Simulation summary

| formula | space group | case | functional | tensile surface stress averaged over directions [N/m] |
|---|---|---|---|---|
| monoclinic Al₂Te₅ | #12 | (001) surface plane, top layer half a layer of Te, then Te and AlTe | r²SCAN+rVV10 | 0.1 |
| monoclinic YSc₂In₃Te₆ | #12 | (131) surface plane, top layer 2 Te, then YSc₂In₃Te₂ | r²SCAN+rVV10 | 0.3 |
| orthorhombic iron monoboride | #63 | (111) surface plane, top layer B, then Fe | DFT-r2SCAN | 4.1 |
| orthorhombic ordered Hg₀.₅Zn₀.₅Se | #33 | (010) surface plane, top layer Se, then HgZn | r²SCAN+rVV10 | 0.3 |
| orthorhombic Nb₂Si | #62 | (210) surface plane, top layer Si, then Nb | DFT-r2SCAN | 2.8 |
| BiS2 | C2/m | (31-2) surface, ending in S over S and S | r²SCAN+rVV10 | -0.1 |
| Sr3GeN3 | R-3 | (01-12) surface, ending in Sr over N | DFT-r2SCAN | -0.2 |
| monoclinic NiSi₃P₃ | #4 | (001) surface plane, top layer Si, then SiP | DFT-r2SCAN | 1.6 |